* gas-phase reaction Si(OH)(OtBu)3 + H2O → Si(OH)2(OtBu)2 + tBuOH: transition-state theory on PBE0-D3(BJ) (remark: not checked against measurements; the barrier from the reactants' complex may be much higher) common logarithm of the pseudo-unimolecular rate constant in s⁻¹ at 200 °C with the co-reactant at 100 Pa -10.4, common logarithm of the pseudo-unimolecular rate constant in s⁻¹ at 300 °C with the co-reactant at 100 Pa -8.3, common logarithm of the pseudo-unimolecular rate constant in s⁻¹ at 400 °C with the co-reactant at 100 Pa -6.9